DFT results

At the r2SCAN meta-GGA level, K2AlI6O18 [R-3, no. 148] shows a K 3p electron count per atom (filled states) of 6.0, an occupied K 3p band center relative to the Fermi level of -10.83 eV, an Al 3p electron count per atom (filled states) of 0.7, an occupied Al 3p band center relative to the Fermi level of -4.85 eV, an I 5p electron count per atom (filled states) of 2.2 and an occupied I 5p band center relative to the Fermi level of -5.11 eV.
At the r2SCAN meta-GGA level, Au3RhLa6 [P21/c, no. 14] shows a DOS(EF) of 0.96 per eV per atom.
According to r2SCAN meta-GGA, Mn2Sc2C3 [C2/m, no. 12] has an elastic stiffness constant C44 of 75.1 GPa, an elastic stiffness constant C55 of 92.6 GPa, an elastic stiffness constant C66 of 104 GPa, an elastic stiffness constant C15 of -9.4 GPa, an elastic stiffness constant C25 of 16.2 GPa and an elastic stiffness constant C35 of 21.9 GPa.
At the r2SCAN+U+rVV10 level, MnHgRb2Cl6 [Fm-3m, no. 225] shows a closest Mn–Cl contact distance of 2.50 angstrom, a closest Hg–Cl contact distance of 2.64 angstrom and a closest Rb–Cl contact distance of 3.63 angstrom.
At the r2SCAN meta-GGA level, Nd2HgO4 [C2/m] shows a DOS effective mass md* of the conduction band of 1.3 mₑ, an electron effective density of states (Nc) at room temperature of 3.9e+19 per cm³, an E_CB2 − E_CB1 of 1.38 eV, a hole effective mass of 4.6 mₑ, a hole DOS effective mass of 9.6 mₑ and a hole effective density of states (Nv) at room temperature of 7.5e+20 per cm³.
At the r2SCAN meta-GGA level, Sn2PdLa6 [P-62m, no. 189] shows a DOS(EF) of 0.90 per eV per atom.
According to r2SCAN meta-GGA, CuNi6Zr2 [C2/m, no. 12] has a G of 78.0 GPa, a Young's modulus of elasticity of 206 GPa, a Poisson's coefficient ν of 0.32, a theoretical density of 8.64 g/cc, an incompressibility K of 190 GPa and a universal anisotropy of 0.40.
According to r2SCAN meta-GGA, Sc3VO7 [C2221] has a Sc 3d electron count per atom (filled states) of 1.2, a scandium 3d band centre (filled states only, valence band top at zero) of -2.51 eV, a V 3d electron count per atom (filled states) of 2.8, a vanadium 3d band centre (filled states only, valence band top at zero) of -4.12 eV, an O 2p electron count per atom (filled states) of 4.9 and an oxygen 2p band centre (filled states only, valence band top at zero) of -2.33 eV.